Computed values

Crystal	Symmetry	Case	Method	Remark	Result
ScCu2AlO4	C2/m	-	GGA-PBEsol	-	shortest Cu–X distance (X in the first shell) 1.845 angstrom; distance from Cu to its farthest first-shell neighbor 1.846 angstrom
Cu2In2Se3S	C2	-	GGA-PBE	-	shortest Cu–X distance (X in the first shell) 2.289 angstrom; distance from Cu to its farthest first-shell neighbor 2.460 angstrom
2H-copper indium oxide	P6_3/mmc	-	GGA-PBEsol	doubtful	shortest Cu–X distance (X in the first shell) 1.837 angstrom; distance from Cu to its farthest first-shell neighbor 1.837 angstrom
Cu2In2S3Se	C2	-	GGA-PBEsol	-	shortest Cu–X distance (X in the first shell) 2.273 angstrom; distance from Cu to its farthest first-shell neighbor 2.429 angstrom
CdCuO2	R3m	-0.5% uniaxial strain along [0001]	GGA-PBE	doubtful	shortest Cu–X distance (X in the first shell) 1.970 angstrom; mean strain normal to the load axis 0.211 %
VCuBr2F	P2/m	-	r²SCAN	-	shortest Cu–X distance (X in the first shell) 2.548 angstrom; distance from Cu to its farthest first-shell neighbor 2.548 angstrom
Cu2CdSnO4	C2/m	+2% biaxial strain in the (001) plane, other dimensions held	GGA-PBEsol	doubtful	shortest Cu–X distance (X in the first shell) 1.872 angstrom; distance from Cu to its farthest first-shell neighbor 1.882 angstrom
Cu4Al3	C2/m	-	r²SCAN	-	shortest Cu–X distance (X in the first shell) 2.503 angstrom; distance from Cu to its farthest first-shell neighbor 2.740 angstrom
Rh2NiCu	Cm	-	DFT-LDA	-	shortest Cu–X distance (X in the first shell) 2.519 angstrom; distance from Cu to its farthest first-shell neighbor 2.626 angstrom
Cu3TaTe3Se	R3m	-	GGA-PBEsol	doubtful	shortest Cu–X distance (X in the first shell) 2.424 angstrom
CuInW2O8	P2	-	GGA-PBEsol	-	shortest Cu–X distance (X in the first shell) 2.063 angstrom; distance from Cu to its farthest first-shell neighbor 2.346 angstrom
Ag5CuSn2	Pm	+2% uniaxial strain along [010]	r²SCAN	doubtful	shortest Cu–X distance (X in the first shell) 2.769 angstrom; distance from Cu to its farthest first-shell neighbor 3.065 angstrom
CuFePt2F12	P-1	-2.25% uniaxial strain along [100]	GGA-PBEsol	doubtful	shortest Cu–X distance (X in the first shell) 2.013 angstrom; distance from Cu to its farthest first-shell neighbor 2.034 angstrom
CuP2 (copper diphosphide)	P2_1/c	-	GGA-PBE	-	shortest Cu–X distance (X in the first shell) 2.267 angstrom; distance from Cu to its farthest first-shell neighbor 2.483 angstrom
Pd3AgCu2Sn2	Pm	-	GGA-PBE	-	shortest Cu–X distance (X in the first shell) 2.735 angstrom; distance from Cu to its farthest first-shell neighbor 3.213 angstrom
YCuOS	Pmm2	at 15 GPa	GGA-PBEsol	doubtful	shortest Cu–X distance (X in the first shell) 2.007 angstrom
CuCo2AlO4	C2/m	at 6 GPa	GGA-PBE	doubtful	shortest Cu–X distance (X in the first shell) 1.899 angstrom; distance from Cu to its farthest first-shell neighbor 1.899 angstrom
IrCoCu4Al6	P2/m	-	GGA-PBEsol	-	shortest Cu–X distance (X in the first shell) 2.336 angstrom; distance from Cu to its farthest first-shell neighbor 2.441 angstrom
AgCuPdSn	Pm	-	r²SCAN	-	shortest Cu–X distance (X in the first shell) 2.735 angstrom; distance from Cu to its farthest first-shell neighbor 3.037 angstrom
PdAu4Cu3Sn4	C2/m	-	r²SCAN	-	shortest Cu–X distance (X in the first shell) 2.653 angstrom; distance from Cu to its farthest first-shell neighbor 2.922 angstrom
NiAgCu2	P2	-	GGA-PBEsol	-	shortest Cu–X distance (X in the first shell) 2.576 angstrom; distance from Cu to its farthest first-shell neighbor 2.681 angstrom
LiCu3Al4O8	C2	-	GGA-PBEsol	-	shortest Cu–X distance (X in the first shell) 1.903 angstrom; distance from Cu to its farthest first-shell neighbor 1.932 angstrom
Ag3Cu2NiSn2	Pmm2	-2.25% biaxial strain in the (001) plane	r²SCAN	doubtful	shortest Cu–X distance (X in the first shell) 2.625 angstrom; distance from Cu to its farthest first-shell neighbor 3.171 angstrom